Calculated properties

Calculations on LaScRhSi2 (100) [I-4m2] (4.2 Å thick film) with HSE06 yield a computed bandgap energy of 0.00 eV.